DFT results

Ag3NO3Se (space group R3c), Br substituting for Se, 1 in 4 | DFT (r2SCAN) | net spin moment of the cell: 1 μB | largest spin moment on one atom: 0.209 μB
Cd6S5Se (space group C222), phosphorus substituting for sulfur (PS) (site 2 of 3), 1 of 10 replaced | DFT (r2SCAN) (remark: doubtful) | net spin moment of the cell: 0.407 μB | largest spin moment on one atom: 0.162 μB
In4Ga3BP8 (space group P2), neutral missing indium atom (VIn) (site 2 of 4), 32-atom simulation cell | DFT (r2SCAN) (remark: doubtful: the moment doesn't fit the electron count, so bands are partly filled on this k-mesh) | net spin moment of the cell: 1.571 μB | largest spin moment on one atom: 0.306 μB
K4Ag2SbBi (space group Amm2), neutral missing bismuth atom (VBi), 32-atom simulation cell | DD-PBE0 (remark: doubtful) | net spin moment of the cell: 1 μB
ZnIn2Se4 (space group P-42m), neutral Zn vacancy, 28-atom cell | r²SCAN+D3(BJ)-ATM | net spin moment of the cell: 2 μB | largest spin moment on one atom: 0.345 μB
beta-GaS (space group P6_3/mmc), molybdenum substituting for sulfur (MoS), 1 of 16 replaced | r²SCAN+rVV10 | net spin moment of the cell: 4 μB | largest spin moment on one atom: 3.025 μB
beta-HgB4O7, neutral missing mercury atom (VHg), 48-atom simulation cell | PBEsol+D3 | net spin moment of the cell: 2 μB | largest spin moment on one atom: 0.355 μB
Cs2GeSe3 (space group C2/m), Sb substituting for Se (site 1 of 3), 1 in 18 | DFT (r2SCAN) | net spin moment of the cell: 1 μB | largest spin moment on one atom: 0.359 μB
Co4NiCu (space group R3), neutral carbon in an interstitial position (C_i), 24-atom simulation cell | DFT (r2SCAN) (remark: doubtful) | net spin moment of the cell: 30.71 μB
MgCd2Zn5O8 (space group Pm), neutral missing zinc atom (VZn) (site 2 of 5), 32-atom simulation cell | r²SCAN+D3(BJ) | net spin moment of the cell: 1.972 μB | largest spin moment on one atom: 0.352 μB
CaBiS2Br (space group C2/m), arsenic substituting for sulfur (AsS) (4-fold site), 1 of 12 replaced | DFT (PBEsol) | net spin moment of the cell: 1 μB | largest spin moment on one atom: 0.474 μB
Ba2In2O5 (space group C2/c), neutral Ba vacancy (site 2 of 2), 36-atom cell | PBEsol+D3 | net spin moment of the cell: 1.958 μB | largest spin moment on one atom: 0.741 μB
Cu2ZnSiSe4 (space group Pmn2_1), manganese substituting for silicon (MnSi), 1 of 4 replaced | r²SCAN+rVV10 | net spin moment of the cell: 3.074 μB | largest spin moment on one atom: 4.037 μB
2H-ScCuO2 (space group P6_3/mmc), platinum substituting for copper (PtCu), 1 of 8 replaced | DFT (PBEsol) (remark: doubtful: the moment doesn't fit the electron count, so bands are partly filled on this k-mesh) | net spin moment of the cell: 0.875 μB | largest spin moment on one atom: 0.219 μB
zinc blende AlN, cobalt substituting for aluminum (CoAl), 1 of 27 replaced | DFT (r2SCAN) | net spin moment of the cell: 4 μB | largest spin moment on one atom: 2.718 μB
RbSO2H (space group C2/m), F substituting for O (site 2 of 3), 1 in 16 | DFT (r2SCAN) | net spin moment of the cell: 1 μB | largest spin moment on one atom: 0.179 μB
Cu2ZnSnO4 (space group C2/m), neutral Zn vacancy, 32-atom cell | DFT (PBEsol) | net spin moment of the cell: 2 μB | largest spin moment on one atom: 0.194 μB
ScInAl2N4 (space group C2/m), Cd substituting for Al, 1 in 8 | hybrid DFT (HSE06) (remark: doubtful) | net spin moment of the cell: 0.250 μB | largest spin moment on one atom: 0.059 μB
TlBC4N4 (space group C2/c), phosphorus substituting for carbon (PC), 1 of 16 replaced | DFT (PBEsol) (remark: doubtful: it relaxed to a cell whose proportions differ from the given one's by over 8%) | net spin moment of the cell: 1 μB | largest spin moment on one atom: 0.304 μB
Ag4Mn3Te8 (space group R-3m), bismuth substituting for manganese (BiMn), 1 of 6 replaced | hybrid DFT (HSE06) | net spin moment of the cell: 18.4 μB | largest spin moment on one atom: 4.410 μB
Sc2MnS4 (space group C2/m), chlorine substituting for sulfur (ClS) (4-fold site), 1 of 16 replaced | hybrid DFT (HSE06) (remark: doubtful) | net spin moment of the cell: 0.250 μB | largest spin moment on one atom: 4.458 μB
MnSeO4 (space group Pnma), nitrogen substituting for oxygen (NO) (2-fold site), with 6.25% nitrogen | MS2 (remark: not the ground state) | net spin moment of the cell: 19 μB | largest spin moment on one atom: 4.565 μB
Ru2CoNi2Al5 (space group P4/mmm), neutral Ni vacancy, 40-atom cell | DFT (PBEsol) (remark: doubtful) | net spin moment of the cell: 1.598 μB
BaSi4O9 (space group P-6c2), niobium substituting for silicon (NbSi) (6-fold site), 1 of 8 replaced | PBEsol+U | net spin moment of the cell: 0.996 μB | largest spin moment on one atom: 0.801 μB
BaWN3 (space group P1), carbon substituting for nitrogen (CN) (site 6 of 6), with 8.33% carbon | DFT (r2SCAN) | net spin moment of the cell: 1 μB | largest spin moment on one atom: 0.135 μB
YAgS2 (space group P2_12_12_1), zirconium substituting for yttrium (ZrY), with 25% zirconium | r²SCAN+D3(BJ)-ATM (remark: doubtful: the moment doesn't fit the electron count, so bands are partly filled on this k-mesh) | net spin moment of the cell: 0.714 μB | largest spin moment on one atom: 0.343 μB
cubic BaSnO3 (space group Pm-3m), molybdenum substituting for tin (MoSn), 1 of 7 replaced | DFT (r2SCAN) | net spin moment of the cell: 1.926 μB
Ba2LaTaO6 (space group R-3), calcium substituting for tantalum (CaTa), 1 of 4 replaced | BLYP | net spin moment of the cell: 2.999 μB | largest spin moment on one atom: 0.332 μB
YUO4 (space group I41/amd), neutral Li interstitial, 24-atom cell | LDA+U | net spin moment of the cell: 5 μB | largest spin moment on one atom: 1.541 μB
Al6P4AsSb (space group Pm), neutral missing phosphorus atom (VP) (site 2 of 4), 48-atom simulation cell | DFT (PBEsol) | net spin moment of the cell: 1 μB | largest spin moment on one atom: 0.107 μB
high-pressure clinoenstatite (MgSiO3) (space group C2/c), carbon substituting for oxygen (CO) (4-fold site), 1 of 24 replaced | DFT (r2SCAN) | net spin moment of the cell: 2 μB | largest spin moment on one atom: 0.976 μB
Mg2V2O7 (space group C2/c), gold substituting for magnesium (Au_Mg), 1 of 8 replaced | DFT (PBEsol) | net spin moment of the cell: 1 μB | largest spin moment on one atom: 0.410 μB